Simulation summary

With DFT-r2SCAN, we obtain for the (001) surface of Ti3MoRh (Cmcm) (6.6 Å film) an average nearest-neighbour interatomic distance of 2.595 Å, a z_max − z_min of the slab's atomic positions of 4.347 Å and a minimum nearest-neighbour distance of 2.559 Å.
Calculations on the (001) Rh4YGe2 surface (P4_2/mnm) (9.6 Å thin film) with DFT-r2SCAN yield an average nearest-neighbour interatomic distance of 2.505 Å, a z_max − z_min of the slab's atomic positions of 7.885 Å and a minimum nearest-neighbour distance of 2.410 Å.
With DFT-r2SCAN, we obtain for the (100) SnCuAg2Se4 surface (I-42m) (14.2 Å thin film) an average nearest-neighbour interatomic distance of 2.482 Å, a z_max − z_min of the slab's atomic positions of 14.28 Å and a minimum nearest-neighbour distance of 2.388 Å.
Calculations on the (001) surface of PtNi2 (I41/amd) (16.5 Å film) with DFT-PBEsol yield an average nearest-neighbour interatomic distance of 2.512 Å, a z_max − z_min of the slab's atomic positions of 14.53 Å and a minimum nearest-neighbour distance of 2.457 Å.